{"formula": "Cl/Mo(110) at a coverage of 4.8 atoms/nm²", "case": "recoil ejection of Mo from the surface, outward normal kick, Mo site with 10 Mo-Mo and 2 Mo-Cl bonds to the surface, 1.82 Å down from the uppermost atom, 0.84 nm² surface cell at 0 K", "xc": "DFT-r2SCAN", "mean length of its Mo-Mo bonds to the surface before the kick [Å]": 2.92, "average Mo-Cl bond length to the surface before the kick [Å]": 2.63, "q(Mo) of the kicked atom (Bader partitioning, before recoil) [e]": 0.25, "average QTAIM charge of the Cl atoms directly bonded to it before the impulse [e]": -0.60, "average QTAIM charge of the Mo atoms directly bonded to it before the impulse [e]": 0.11}
{"formula": "pristine rhodium (111) substrate", "case": "C atom (bonded to H, 2 C and Ru; C-C 1.49 to 1.50 Å, C-Ru 2.16 Å) of intact adsorbed RuCp2, at a coverage of 1.01/nm²", "xc": "RPBE ΔSCF on r2SCAN+rVV10 geometries", "remark": "its lab check passed, but had no case like this; partly dissociated, with a bond stretched by over 18%; at best metastable, as a reacted form is lower", "binding energy of the C 1s photoemission line (zero at the Fermi level, calibrated using one measured line) [eV]": 283.71}
{"formula": "van der Waals heterostructure of monolayer HfSe2 on polar monolayer Al2Se3 (α-In2Se3 structure)", "case": "commensurate 1×1 on 1×1 cell with the polar layer strained, on reversal of that layer's dipole to point toward HfSe2 instead of away", "xc": "optB86b-vdW", "remark": "not checked against measurements; rough, as the gap is nearly or fully closed", "change in the vacuum-to-vacuum electrostatic potential difference, Δ(φ_above − φ_below) [V]": 3.177, "change in valence band alignment (VBM of HfSe2 referenced to the polar layer's VBM) [eV]": -1.433, "CBO change (HfSe2 minus polar layer) [eV]": -1.362, "relative electrostatic potential shift ΔV_avg (HfSe2 atomic-site average minus polar-layer atomic-site average) [V]": 1.418}
{"formula": "α-Al2O3", "sg": "R-3c, No. 167", "case": "Pt_i defect, total magnetization (μB): 1 for q = -1, 0 for q = -2, metastable minimum for q = -1", "xc": "DFT-r2SCAN", "remark": "one charge is never the lowest (negative U); one vibration describes it poorly; such values missed their lab check", "Huang–Rhys factor on the q = -1 potential energy surface, starting from the q = -2 structure": 43, "effective vibrational energy ħΩ of the charge -1 state along the -1/-2 configuration coordinate [meV]": 33, "Huang–Rhys factor on the q = -2 potential energy surface, starting from the q = -1 structure": 51, "effective vibrational energy ħΩ of the charge -2 state along the -1/-2 configuration coordinate [meV]": 43, "free-to-bound emission linewidth at 0 K (electron capture in charge state -1) [eV]": 0.62, "spectral width of the emission at T = 0 K (h⁺ capture, initial q = -2) [eV]": 0.53}
{"formula": "amorphous gallium zinc oxide with an atomic Ga:Zn ratio of 1:2", "case": "Ga atom (bonded to 4 O; 3.71 Å from the defect) at interstitial H (charge -1; as H on metal; nearest metals Zn at 1.7 Å, Ga at 1.7 Å, Ga at 2.7 Å, Zn at 2.8 Å and Zn at 3.1 Å)", "xc": "DFT-r2SCAN", "remark": "such values missed their lab check; a learned potential made the glass; usually not the lowest form at this charge", "⁷¹Ga C_Q [MHz]": 13.7, "quadrupolar asymmetry parameter ηQ": 0.79}
{"formula": "Cu on Cu(111) by thermal ALD, Cu(P(CH3)3)(acac)/CH3CH2OH", "case": "doses: 10 Pa for 2 s then 100 Pa for 10 s, with 5 s purges, acac: acetylacetonate", "xc": "a mean-field microkinetic model on RPBE//rev-vdW-DF2 (worse than guessing on published processes)", "remark": "this model missed its lab check; the model has no sink for the precursor's carbon, so any that stays limits growth; no growth of Cu; that may be false, as this functional puts deposition too far uphill", "net Cu loading per cycle at T = 100 °C [atoms/nm²]": 0.00, "net Cu loading per cycle at T = 200 °C [atoms/nm²]": 0.00, "net Cu loading per cycle at T = 300 °C [atoms/nm²]": 0.00, "net Cu loading per cycle at T = 400 °C [atoms/nm²]": 0.00}
{"formula": "H-saturated Si(100)-2×1 (two H per dimer, one on each Si)", "case": "band of the C-H stretch of CH2 bonded to C and N (the highest in wavenumber of 4 such; one mode per cell) at the reacting site after the step Si-H* + Hf(NEt2)4 → Si-Hf(NEt2)3* + HNEt2, 1.2 nm² supercell", "xc": "r2SCAN+rVV10", "remark": "not checked against measurements; the product may have lower forms", "per-cell infrared absorption intensity for light polarized normal to the surface [km/mol]": 2.6}
{"formula": "monoclinic HfO2", "sg": "P21/c, No. 14", "case": "Sn_Hf–S_O center, charge +1, spin 1/2, on the O site with 3 Hf at a mean 2.08 Å, about C1 symmetry, nucleus: S with 1 Sn at 2.33 Å, 2 O at 2.37 to 2.61 Å and 3 Hf at 2.48 to 2.88 Å, part of the defect and with the most spin", "xc": "DD-PBE0 on HSE06 geometries", "remark": "this charge is never the stable one", "³³S nuclear quadrupole coupling constant [MHz]": -27.4, "Voronoi spin population of the atom [electrons]": 0.479}
{"formula": "homogeneous gas reaction in which BH2CH3 and SiH4 swap ligands to yield BH3 and SiH3CH3", "xc": "r2SCAN-D4//ωB97X-D3(BJ)", "remark": "not checked against measurements", "H(products) − H(reactants) at 298 K [kJ mol⁻¹]": 18.1}
{"formula": "aqueous ligand substitution [Ru(H2O)6]³⁺ + C6H18N4 → [Ru(C6H18N4)(H2O)2]³⁺ + 4 H2O", "case": "ligand, in any protonation state: triethylenetetramine", "xc": "ωB97M-V/SMD//B3LYP-D4 with 12 explicit outer waters", "remark": "this method missed its lab check; the method's mean absolute error on like measurements is 2.5 log units", "log K for binding at 25 °C": 38.8, "standard Gibbs free energy of reaction at 25 °C [kJ mol⁻¹]": -221.5}
{"formula": "alpha-quartz SiO2", "case": "S_O–S_O center, charge +1, spin 1/2, about C2 symmetry, nucleus: Si with 3 O at 1.59 to 1.60 Å and 1 S at 2.13 Å, 2.13 Å from the atom with the most spin, mean of 2 alike", "xc": "r2SCAN on HSE06 geometries", "remark": "the isotropic part lacks core polarization", "²⁹Si Fermi contact term [MHz]": 15.2, "²⁹Si anisotropic HFCC A_aniso (A∥ = A_iso + 2A_aniso) [MHz]": -0.74}
{"formula": "RP-phase Sr4Zr3O10", "case": "coherent (001) film at -2% biaxial strain, one P21/c domain, ideal R-P cell axes chosen so that a ≤ b, 0 K, strain held constant", "xc": "r2SCAN+rVV10 with PBEsol's Born charges and ε∞", "remark": "not checked against measurements; the Ruddlesden-Popper cell can't hold tilts that may lower it", "smallest principal value of the zero-frequency dielectric tensor": 22.6, "intermediate principal value of the static permittivity tensor": 29.8, "max. principal static k-value": 32.4}